First-principles data

r2SCAN on HSE06 geometries predicts that S on O's site next to Si on Hf's site in monoclinic HfO2 (P21/c) (charge +1, spin 1/2, on the O site with 4 Hf at a mean 2.20 Å, about C1 symmetry, nucleus: O with 3 Hf at 2.04 to 2.14 Å, 5.04 Å from the atom with the most spin) (remark: this charge is never the stable one; in a test radical the isotropic part was over 25% off the all-electron value) has a ¹⁷O A_iso of -4.78 MHz and a ¹⁷O dipolar hyperfine coupling T (A∥ = a_iso + 2T) of -3.71 MHz.